When the (010) surface of SnGe2N4 (space group P21/m) (8.0 Å film) is calculated with SCAN (remark: doubtful: it includes the strain energy of another functional's geometry), the surface formation energy is 1.94 J/m2.
When the (001) surface of rock-salt CsBr (space group Fm-3m) (10.8 Å film) is calculated with GGA-PBEsol, the surface formation energy is 0.09 J/m2.
When ordered Hf0.5Zr0.5O2(0 1 0) (space group Pc, monoclinic) (10.5 Å film) is calculated with GGA-PBEsol, the surface formation energy is 1.48 J/m2.
We ran r2SCAN+rVV10 on wurtzite mercury(II) telluride(11-20) (11.5 Å film) (remark: doubtful: it includes the strain energy of another functional's geometry) and found that its surface formation energy is 0.22 J/m2.
We ran LDA on a (0 0 1) slab of Li2PtF6 (lithium hexafluoroplatinate(IV)) (space group P42/mnm, tetragonal) (18.3 Å film) and found that its surface formation energy is 0.59 J/m2.
We ran SevenNet-0 (machine-learned potential) on Ti9Se2(0 1 0) (space group Pbam, orthorhombic) (23.0 Å film) and found that its surface formation energy is 1.23 J/m2.
We ran GGA-PBE on the (001) surface of AuGa (space group Pnma) (6.3 Å film) (remark: doubtful: it includes the strain energy of another functional's geometry) and found that its surface formation energy is 0.77 J/m2.
When NiCoFe2(1 1 0) (space group Pmmm, orthorhombic) (6.1 Å film) is calculated with GGA-PBEsol, the surface formation energy is 2.51 J/m2.
We ran GGA-PBEsol on hcp elemental ruthenium(10-10) (space group P63/mmc, hexagonal) (9.3 Å film) and found that its surface formation energy is 3.42 J/m2.
When AgLaO2(11-20) (space group R-3m, rhombohedral) (5.7 Å film) is calculated with GGA-PBEsol, the surface formation energy is 0.78 J/m2.
We ran PET-OMat-S (machine-learned potential) on Bi3Ga2In(1 0 0) (space group I-4m2, tetragonal) (4.6 Å film) and found that its surface formation energy is 0.25 J/m2.
When AlIn2P2As(11-20) (space group P3m1, trigonal) (4.2 Å film) is calculated with rev-vdW-DF2 (remark: doubtful: it includes the strain energy of another functional's geometry), the surface formation energy is 0.65 J/m2.
We ran GGA-PBE on ordered Sc0.6In0.4N(0 1 0) (space group Immm, orthorhombic) (9.1 Å film) (remark: doubtful: it includes the strain energy of another functional's geometry) and found that its surface formation energy is 0.83 J/m2.
When chalcopyrite lithium gallium diselenide(1 1 0) (10.4 Å film) is calculated with MS2 (remark: doubtful: it includes the strain energy of another functional's geometry), the surface formation energy is 0.46 J/m2.
When AlGaNAs(11-20) (space group P3m1, trigonal) (3.6 Å film) is calculated with PET-OMat-S (machine-learned potential), the surface formation energy is 0.04 J/m2.
We ran GGA-PBE on rocksalt rubidium hydride(1 1 0) (space group Fm-3m, cubic) (4.2 Å film) (remark: doubtful: it includes the strain energy of another functional's geometry) and found that its surface formation energy is 0.22 J/m2.
When IrNa4O4(0 0 1) (space group I4/m, tetragonal) (4.7 Å film) is calculated with GGA-PBE (remark: doubtful: it includes the strain energy of another functional's geometry), the surface formation energy is 0.49 J/m2.
We ran LDA on a (0 1 0) slab of Ge2Sb2Te5 (GST225) (space group Cm, monoclinic) (12.2 Å film) (remark: doubtful: it includes the strain energy of another functional's geometry) and found that its surface formation energy is 0.26 J/m2.
When the (10-10) surface of wurtzite BP (space group P63mc) (16.5 Å film) is calculated with GGA-PBEsol, the surface formation energy is 1.67 J/m2.
We ran PET-MAD-S 1.6 (machine-learned potential) on a (11-20) slab of Sr2NF (strontium nitride fluoride) (space group R-3m, rhombohedral) (5.7 Å film) and found that its surface formation energy is 1.15 J/m2.
When ordered Cd0.4Zn0.6S0.8Te0.2(11-20) (space group R3m, rhombohedral) (4.1 Å film) is calculated with PET-OMat-S (machine-learned potential), the surface formation energy is 0.15 J/m2.
We ran GGA-PBE on the (100) surface of Ti2CoNiSi2 (space group Pmn21) (5.5 Å film) and found that its surface formation energy is 2.48 J/m2.
We ran rigid-ion Morse (force field) on a (1 1 0) slab of TiSiO4 (titanium orthosilicate) (space group I41md, tetragonal) (6.6 Å film) and found that its surface formation energy is 1.52 J/m2.
We ran GGA-PBEsol on CoSbO4(1 1 0) (space group Imma, orthorhombic) (6.3 Å film) and found that its surface formation energy is 1.08 J/m2.
We ran GGA-PBE on a (1 1 1) slab of Nb3Sn (niobium-three-tin) (space group Pm-3m, cubic) (9.6 Å film) and found that its surface formation energy is 1.65 J/m2.
When bcc wolfram(1 1 0) (4.5 Å film) is calculated with LDA (remark: doubtful: it includes the strain energy of another functional's geometry), the surface formation energy is 3.45 J/m2. Experiment gives W (Im-3m) a mean surface energy of 2.9 J/m².
We ran LDA on FeB-type lanthanum monosilicide(0 0 1) (8.9 Å film) and found that its surface formation energy is 1.31 J/m2.
We ran rigid-ion Morse (force field) on alpha-dilithium oxide(1 1 1) (16.0 Å film) and found that its surface formation energy is 0.65 J/m2.
We ran PET-OMat-S (machine-learned potential) on the (100) surface of LuNi2B2C (space group I4/mmm) (5.1 Å film) and found that its surface formation energy is 2.14 J/m2.
When ordered Ge0.5Si0.5O2(1 0 0) (space group Cmmm, orthorhombic) (12.3 Å film) is calculated with PBE+D3(BJ) (remark: doubtful: it includes the strain energy of another functional's geometry), the surface formation energy is 1.40 J/m2.
When baddeleyite-type TaNO(0 0 1) (7.7 Å film) is calculated with r²SCAN, the surface formation energy is 1.80 J/m2.
We ran PBEsol+D3(BJ) on the (11-20) surface of InGaZnO4 (space group R3m) (6.6 Å film) (remark: doubtful: it includes the strain energy of another functional's geometry) and found that its surface formation energy is 1.53 J/m2.